Simulation summary

PBEsol on r2SCAN geometries gives Mn diffusing by the vacancy mechanism in vanadium mononitride (space group P-6m2, #187) (occupying the V lattice site, associated with a missing V atom) (remark: not checked against measurements) a vacancy–solute binding energy, positive for attraction of -0.13 eV. r2SCAN gives Os diffusing by the vacancy mechanism in rhodium aluminide (space group Pm-3m, #221) (starting from Os_Al + V_Al, lowest-energy pair with Os moved to the Rh site) (remark: not checked against measurements; the host rearranges differently round the pair and the lone vacancy) a vacancy–solute binding energy, positive for attraction of 0.53 eV. PBEsol on r2SCAN geometries predicts that Li diffusing by the vacancy mechanism in palladium silicide (space group P-62m, #189) (occupying the Pd lattice site, associated with a missing Pd atom) (remark: not checked against measurements) has a vacancy–solute binding energy, positive for attraction of 0.07 eV. r2SCAN predicts that Ta diffusing by the vacancy mechanism in OsAl (space group Pm-3m, #221) (occupying the Al lattice site, associated with a missing Al atom) (remark: not checked against measurements; in the lowest pair an atom of Os has filled the Al vacancy and left its own site empty) has a vacancy–solute binding energy, positive for attraction of -0.02 eV.